Calculated properties

HSE06 hybrid DFT gives monoclinic Ta4ReTe10 in Cm (+2% biaxial strain in the (001) plane) a mean density of states in a window of roughly ±0.4 eV centred on E_F of 0.354 states/eV per atom.
r2SCAN meta-GGA gives orthorhombic FeNi7B4 in Cmm2 a mean density of states in a window of roughly ±0.4 eV centred on E_F of 0.625 states/eV per atom, a spin polarization ratio near the Fermi energy of -17.58 % and a largest atomic spin magnetic moment of 2.426 μ_B.